Calculated properties

With DFT (LDA), we obtain for Ga₂AlPSb₂ in I4̄m2, tetragonal a lowest zone-center optical phonon frequency (negative if imaginary) of 59.82 cm⁻¹.